Computed values

formula	system	theory	remark	E_ads before reaction (negative = bound) [eV]	reaction energy from the separated reactants to the separated products [eV]	final-state energy before desorption, relative to the separated reactants [eV]	reaction energy of the product desorption step [eV]
amorphous SiO2 with 4.1 F per nm²	ligand transfer F* + CCl4 → Cl* + CFCl3, which hands Cl to a top Si atom (originally bonded to 3 O and 1 F), 1.45 nm² cell	HSE06-D3(BJ)//r2SCAN+rVV10	not checked against measurements; one patch of a glass that a learned potential made; the surface is metastable, as it has a lower form	-0.56	0.28	0.11	0.18